Calculated properties

Within SevenNet-l3i5 (machine-learned potential), Cs2YScSe4 (cesium yttrium scandium selenide) (space group P-3m1, #164) is found to have a modulus of rigidity (Hill average) of 17.61 GPa, a VRH-averaged elastic modulus E of 45.00 GPa, a second-order elastic constant C11 of 57.52 GPa, a second-order elastic constant C12 of 22.11 GPa, a second-order elastic constant C13 of 20.51 GPa and a second-order elastic constant C33 of 62.12 GPa.
CoRu2Ni3Si6 (cobalt ruthenium nickel silicide) (space group P4mm, #99) was studied in MACE-MPA-0 (machine-learned potential), where its modulus of rigidity (Hill average) equals 68.94 GPa, its VRH-averaged elastic modulus E equals 182.6 GPa, its second-order elastic constant C11 equals 215.4 GPa, its second-order elastic constant C12 equals 184.8 GPa, its second-order elastic constant C13 equals 108.9 GPa and its second-order elastic constant C33 equals 326.0 GPa.
Within PBEsol, Pb4Sn2STe5 (space group P3m1, #156) is found to have a modulus of rigidity (Hill average) of 27.63 GPa, a VRH-averaged elastic modulus E of 69.35 GPa, a second-order elastic constant C11 of 81.68 GPa, a second-order elastic constant C12 of 24.20 GPa and a second-order elastic constant C13 of 36.35 GPa.
Within LDA, Ta2Ni2AlIn intermetallic (space group P-4m2, #115) is found to have a modulus of rigidity (Hill average) of 90.11 GPa, a VRH-averaged elastic modulus E of 231.4 GPa, a second-order elastic constant C11 of 298.5 GPa, a second-order elastic constant C12 of 127.6 GPa, a second-order elastic constant C13 of 110.6 GPa and a second-order elastic constant C33 of 314.2 GPa.
Ce2CuO4 (cerium copper oxide) (space group I4/mmm, #139) was studied in MACE-MPA-0 (machine-learned potential), where its modulus of rigidity (Hill average) equals 55.51 GPa, its VRH-averaged elastic modulus E equals 147.2 GPa, its second-order elastic constant C11 equals 245.4 GPa, its second-order elastic constant C12 equals 147.4 GPa, its second-order elastic constant C13 equals 72.78 GPa and its second-order elastic constant C33 equals 210.6 GPa.
Within PET-OMat-S (machine-learned potential), Co5WSi4 (cobalt tungsten silicide) (space group P4/mmm, #123) is found to have a modulus of rigidity (Hill average) of 56.78 GPa, a VRH-averaged elastic modulus E of 156.7 GPa, a second-order elastic constant C11 of 290.2 GPa, a second-order elastic constant C12 of 140.7 GPa, a second-order elastic constant C13 of 214.6 GPa and a second-order elastic constant C33 of 246.3 GPa.
MnCo3 intermetallic (space group P4/mmm, #123) was studied in MEAM (force field), where its modulus of rigidity (Hill average) equals 49.27 GPa, its VRH-averaged elastic modulus E equals 135.8 GPa, its second-order elastic constant C11 equals 208.2 GPa, its second-order elastic constant C12 equals 173.4 GPa, its second-order elastic constant C13 equals 180.2 GPa and its second-order elastic constant C33 equals 195.8 GPa.
In2Al3AsSb4 (space group Cm) was studied in PET-OMat-S+D3(BJ) (machine-learned potential), where its modulus of rigidity (Hill average) equals 25.17 GPa, its VRH-averaged elastic modulus E equals 64.86 GPa, its ν_VRH equals 0.288, its Vickers hardness (empirical model) equals 3.801 GPa, its polycrystalline longitudinal sound velocity equals 4.179 km s⁻¹ and its shear sound speed (polycrystalline) equals 2.280 km s⁻¹.